DFT results

Within r2SCAN+SOC, the (100) surface of BaIr2BAs in I4mm (7.9 Å film) is found to have a density of states N(E) averaged over approximately E_F ± 0.2 eV of 0.467 states/eV per atom.
a RuV₃Zr₂(10-10) slab in P6₃/mmc, No. 194 (13.6 Å thick layer) was studied in HSE06, where its density of states N(E) averaged over approximately E_F ± 0.2 eV equals 0.540 states/eV per atom.
Within r²SCAN, the (11-20) surface of TiNbAlN in P-6m2 (7.5 Å film) is found to have a density of states N(E) averaged over approximately E_F ± 0.2 eV of 0.647 states/eV per atom.
a PdTiZn₂(110) slab in F-43m, No. 216 (6.5 Å thick layer) was studied in r²SCAN, where its density of states N(E) averaged over approximately E_F ± 0.2 eV equals 0.807 states/eV per atom.
Zr2TiGa2 in P4/mbm was studied in PBEsol, where its density of states N(E) averaged over approximately E_F ± 0.2 eV equals 1.094 states/eV per atom, its spin polarization around the Fermi energy equals 1.41 %, its polycrystalline shear modulus in the Voigt-Reuss-Hill approximation equals 77.93 GPa, its E_Hill equals 193.1 GPa, its elastic stiffness constant C11 equals 216.7 GPa and its elastic stiffness constant C12 equals 71.52 GPa.
Within r2SCAN+SOC, BaSr₂Zn in P4/mmm, No. 123 is found to have a density of states N(E) averaged over approximately E_F ± 0.2 eV of 1.097 states/eV per atom and an average band velocity magnitude at E_F of 3.203 10⁵ m/s.
CrRu₂ in C2/m, No. 12 was studied in HSE06, where its density of states N(E) averaged over approximately E_F ± 0.2 eV equals 0.650 states/eV per atom.
Within r²SCAN, an Al₄Ru₅Ti(110) slab in P4/mmm, No. 123 (4.2 Å thick layer) is found to have a density of states N(E) averaged over approximately E_F ± 0.2 eV of 1.215 states/eV per atom.
a NbSbZr(001) slab in I4/mmm, No. 139 (7.4 Å thick layer) was studied in PBEsol, where its density of states N(E) averaged over approximately E_F ± 0.2 eV equals 0.610 states/eV per atom.
a FeNb₂Pd(110) slab in P4/mmm, No. 123 (7.9 Å thick layer) was studied in HISS, where its density of states N(E) averaged over approximately E_F ± 0.2 eV equals 0.572 states/eV per atom.
Within PBEsol, a Nb₈Ni(100) slab in I4/mmm, No. 139 (4.8 Å thick layer) (remark: doubtful) is found to have a density of states N(E) averaged over approximately E_F ± 0.2 eV of 1.327 states/eV per atom.
Within HSE06, a CrV₇(100) slab in I4/mmm, No. 139 (8.3 Å thick layer) is found to have a density of states N(E) averaged over approximately E_F ± 0.2 eV of 0.934 states/eV per atom.